{"formula": "In2GaBNP3", "sg": "P1", "case": "under biaxial strain of +1% in the (010) plane", "xc": "GW (G₀W₀@r²SCAN)", "computed minimum direct band gap [eV]": 0.698}
{"formula": "MgPb3SnS5", "sg": "R3m", "xc": "HSE06", "computed minimum direct band gap [eV]": 0.789}